{"formula": "Zn2CaCs2O4", "sg": "C2/m", "xc": "HSE06", "calculated bandgap energy [eV]": 3.79}
{"formula": "Ba6Sb2PI3", "sg": "C2/m", "xc": "r2SCAN+rVV10", "average volume per atom [A^3/atom]": 43.5}
{"formula": "SnGa6", "sg": "P4/nbm", "xc": "r2SCAN", "partial DOS of Ga 4s states at EF per eV and Ga atom": 0.065, "partial DOS of Ga 4p states at EF per eV and Ga atom": 0.26, "partial DOS of Sn 5s states at EF per eV and Sn atom": 0.068, "partial DOS of Sn 5p states at EF per eV and Sn atom": 0.29}
{"formula": "BeO2H2", "sg": "P4_12_12", "xc": "r2SCAN", "dNN(O–H) [Å]": 0.97, "dNN(Be–O) [Å]": 1.63}
{"formula": "La2RhSi3", "sg": "Fmmm", "xc": "r2SCAN", "silicon 3p occupation number per atom": 2.9, "Si 3p-band center vs. EF (occupied states) [eV]": -3.02}
{"formula": "NiMgCa", "sg": "Pnma", "xc": "r2SCAN", "density of states at the Fermi energy [per eV per atom]": 0.45}
{"formula": "Zr3Au4Al2", "sg": "C2/m", "xc": "r2SCAN", "stiffness coefficient c46 [GPa]": -15.6}
{"formula": "PdSiS", "sg": "Pca2_1", "xc": "r2SCAN shifted to the HSE06 gap", "refractive index extrapolated to infinite wavelength": 4.08, "clamped-ion dielectric permittivity ε(∞)": 16.6, "real refractive index (589 nm)": 5.13, "double refraction at long wavelengths": 0.127, "optical birefringence at 589 nm": 0.716, "lowest photon energy with direct absorption coefficient α_dir ≥ 1 μm⁻¹ [eV]": 1.28}
{"formula": "Cd2P3I", "sg": "C2/c", "xc": "r2SCAN", "stiffness coefficient c44 [GPa]": 28.5, "stiffness coefficient c55 [GPa]": 23.6, "stiffness coefficient c66 [GPa]": 34.8, "stiffness coefficient c15 [GPa]": -2.7, "stiffness coefficient c25 [GPa]": -2.8, "stiffness coefficient c35 [GPa]": -3.2}
{"formula": "Cd3RbCs4F12", "sg": "Im-3m", "xc": "r2SCAN", "dNN(Cd–F) [Å]": 2.06, "dNN(Rb–F) [Å]": 2.54, "dNN(Cs–F) [Å]": 3.26}
{"formula": "Ba3GeO5", "sg": "R3m", "xc": "r2SCAN", "linear pressure coefficient of Eg [meV/GPa]": 18.3, "calculated bandgap volume deformation potential αV [eV]": -1.38, "calculated derivative of the smallest direct gap with respect to ln V [eV]": -1.38, "bulk modulus [GPa]": 75.1}
{"formula": "CsRbZn2Sb2", "sg": "P-3m1", "xc": "r2SCAN+rVV10", "average volume per atom [A^3/atom]": 34.3}
{"formula": "Am2FeSbO7", "sg": "Imma", "xc": "r2SCAN+U", "magnetization [T]": 0.99}
{"formula": "Ti5Hf", "sg": "Immm", "xc": "r2SCAN", "product of resistivity and electron mean free path along the least favourable axis [×10⁻¹⁶ Ω m²]": 25.3}
{"formula": "InLaBa2Te5", "sg": "Cmc2_1", "xc": "r2SCAN+rVV10", "hole eff. mass (b direction) [m_e]": 0.39, "hole effective mass along the a axis [m_e]": 1.9, "hole mass parallel to the c-axis [m_e]": 2.9}
{"formula": "InCsSb", "sg": "C2/m", "case": "121Sb Mössbauer effect", "xc": "r2SCAN+rVV10", "Sb isomer shift relative to InSb [mm/s]": 0.04, "antimony nuclear quadrupole coupling e²Qq [mm/s]": 5.63, "principal EFG component Vzz at the Sb site [×10²¹ V/m²]": -12.8, "ηQ(Sb)": 0.02}